{"compound": "ZnGeTe2", "space_group": "R3m", "method": "rev-vdW-DF2", "lowest optical phonon at the zone centre (negative if imaginary) [cm⁻¹]": 41.73}
{"compound": "Mg2CdHgTe4", "space_group": "I-4", "method": "DFT-r2SCAN", "lowest optical phonon at the zone centre (negative if imaginary) [cm⁻¹]": 32.83, "mean electronic relative permittivity": 6.790, "long-wavelength refractive index (mean over directions)": 2.606}
{"compound": "Y2SbSe", "space_group": "P4/mmm", "method": "DFT-HSE06", "lowest optical phonon at the zone centre (negative if imaginary) [cm⁻¹]": 68.24}
{"compound": "Sc3YO6", "space_group": "R-3", "method": "DFT-r2SCAN", "lowest optical phonon at the zone centre (negative if imaginary) [cm⁻¹]": 96.98, "mean electronic relative permittivity": 4.177, "long-wavelength refractive index (mean over directions)": 2.044, "birefringence (extraordinary less ordinary index)": 0.017}
{"compound": "Nb4CN3", "space_group": "Pmm2", "method": "MACE-MPA-0 (machine-learned potential)", "lowest optical phonon at the zone centre (negative if imaginary) [cm⁻¹]": 168.7}
{"compound": "MgHgS2", "space_group": "R-3m", "method": "DFT-PBEsol", "lowest optical phonon at the zone centre (negative if imaginary) [cm⁻¹]": 83.39}
{"compound": "TiMoS2Te2", "space_group": "P3m1", "method": "rVV10", "lowest optical phonon at the zone centre (negative if imaginary) [cm⁻¹]": 22.41}
{"compound": "B19 VPt", "system": "uniaxial strain ∥ [010]: +1.6%", "method": "DFT-HSE06", "lowest optical phonon at the zone centre (negative if imaginary) [cm⁻¹]": -97.28}
{"compound": "GdCuOSe", "space_group": "P4/nmm", "system": "uniaxial strain ∥ [100]: +1.5%", "method": "DFT-PBEsol", "lowest optical phonon at the zone centre (negative if imaginary) [cm⁻¹]": 57.18}
{"compound": "RbCl2F", "space_group": "P4/mmm", "system": "uniaxial strain ∥ [100]: +1%", "method": "PET-MAD-S 1.6 (machine-learned potential)", "lowest optical phonon at the zone centre (negative if imaginary) [cm⁻¹]": 64.84}
{"compound": "KRb3Cl4F4", "space_group": "Amm2", "system": "+1.8% shear deformation between [001] and [100]", "method": "DFT-r2SCAN", "lowest optical phonon at the zone centre (negative if imaginary) [cm⁻¹]": 46.94}
{"compound": "ZrMn2O6", "space_group": "P-31m", "method": "SevenNet-0 (machine-learned potential)", "remark": "not the ground state", "lowest optical phonon at the zone centre (negative if imaginary) [cm⁻¹]": 156.1}
{"compound": "CaGa2As2O7", "space_group": "R32", "method": "DFT (LDA)", "lowest optical phonon at the zone centre (negative if imaginary) [cm⁻¹]": -91.54}
{"compound": "AgNiIn2Bi2", "space_group": "F222", "method": "DFT-PBEsol", "lowest optical phonon at the zone centre (negative if imaginary) [cm⁻¹]": 28.01}
{"compound": "Mg3Pt2Au", "space_group": "P4/mmm", "method": "DFT-r2SCAN", "lowest optical phonon at the zone centre (negative if imaginary) [cm⁻¹]": 60.50}
{"compound": "BaSrPdAg", "space_group": "Amm2", "system": "under biaxial strain of +2% in the (001) plane, other dimensions fixed", "method": "DFT-PBEsol", "lowest optical phonon at the zone centre (negative if imaginary) [cm⁻¹]": 60.44}
{"compound": "TiTeSe2S2", "space_group": "P-1", "system": "under biaxial strain of +3.6% in the (100) plane, other dimensions fixed", "method": "r2SCAN+D3(BJ)", "lowest optical phonon at the zone centre (negative if imaginary) [cm⁻¹]": -78.16}
{"compound": "Ge7C", "space_group": "Amm2", "method": "GFN1-xTB (tight binding)", "lowest optical phonon at the zone centre (negative if imaginary) [cm⁻¹]": -95.85}
{"compound": "HgNi", "space_group": "Pm-3m", "system": "-0.75% biaxial strain in the (001) plane", "method": "DFT-r2SCAN", "lowest optical phonon at the zone centre (negative if imaginary) [cm⁻¹]": 174.8}
{"compound": "plumbic oxide", "space_group": "C2/m", "system": "uniaxial strain ∥ [010]: +2%", "method": "PET-OMat-S (machine-learned potential)", "lowest optical phonon at the zone centre (negative if imaginary) [cm⁻¹]": 71.71}
{"compound": "CuGa2AsSe2", "space_group": "I-4m2", "method": "DFT-PBEsol", "lowest optical phonon at the zone centre (negative if imaginary) [cm⁻¹]": 58.10, "mean lattice thermal conductivity at 300 K [W/(m K)]": 11.07, "lattice thermal conductivity across the c axis at 300 K [W/(m K)]": 12.37, "mean lattice thermal conductivity at 300 K with a single isotope of each element [W/(m K)]": 11.24}
{"compound": "KIrTe2", "space_group": "P63/mmc", "method": "DFT-r2SCAN", "lowest optical phonon at the zone centre (negative if imaginary) [cm⁻¹]": 23.02, "mean electronic relative permittivity": 10.75, "long-wavelength refractive index (mean over directions)": 3.279}
{"compound": "GaAl2As3", "space_group": "I-4m2", "method": "DFT-r2SCAN", "lowest optical phonon at the zone centre (negative if imaginary) [cm⁻¹]": 90.70, "mean lattice thermal conductivity at 300 K [W/(m K)]": 44.34, "lattice thermal conductivity across the c axis at 300 K [W/(m K)]": 48.52, "mean lattice thermal conductivity at 300 K with a single isotope of each element [W/(m K)]": 44.97}
{"compound": "molybdenum diboride", "space_group": "P6_3/mmc", "system": "same cell size and shape as CrB2", "method": "DFT-PBEsol", "lowest optical phonon at the zone centre (negative if imaginary) [cm⁻¹]": 137.7}